Simulation summary

Compound	Symmetry	Theory	Result
PuRbF<sub>5</sub>	C2/c	HSE06	calculated energy band gap 3.76 eV
Cu5ZnGa2	P4/mmm	r²SCAN	CIELAB lightness 74; a* (CIELAB colour) -3; b* (CIELAB color) -9; colour coordinate C* (CIELAB) 9
SnN<sub>2</sub>H<sub>6</sub>F<sub>4</sub>	P2<sub>1</sub>/c	HSE06	calculated energy band gap 7.12 eV
V<sub>4</sub>GeSiC<sub>2</sub>	P-6m2	r²SCAN	Si 3p electron count per atom (filled states) 2.8; occupied Si 3p band center relative to the Fermi level -3.96 eV; C 2p electron count per atom (filled states) 3.3; occupied C 2p band center relative to the Fermi level -4.72 eV
LiKSiP<sub>2</sub>	C2/m	r²SCAN	K 3p electron count per atom (filled states) 6.0; occupied K 3p band centre relative to the VBM -15.03 eV; Si 3p electron count per atom (filled states) 2.4; P 3p electron count per atom (filled states) 4.2; occupied P 3p band centre relative to the VBM -2.80 eV
C<sub>6</sub>H<sub>6</sub>AgNO<sub>3</sub>S	P2<sub>1</sub>/c	r²SCAN+rVV10 shifted to the HSE06 gap	real part of the refractive index for E ∥ b at 589 nm 1.70; principal refractive index at 589 nm (axis inclined 11° to c) 1.82; principal refractive index at 589 nm (22° from a) 2.02
Ba4MgGe2N6	Fddd	r²SCAN	energy above the convex hull 0.0 meV atom⁻¹; atomisation energy per atom 4.32 eV atom⁻¹; crystal density 5.54 g/cm^3
Zn<sub>5</sub>Au<sub>2</sub>Ag<sub>5</sub>	C2/m	r²SCAN	imaginary part of the interband dielectric function at 0.5 eV 84; imaginary part of the interband dielectric function at 0.75 eV 41; imaginary part of the interband dielectric function at 1 eV 28; imaginary part of the interband dielectric function at 1.25 eV 19; imaginary part of the interband dielectric function at 1.5 eV 11; imaginary part of the interband dielectric function at 2 eV 6.4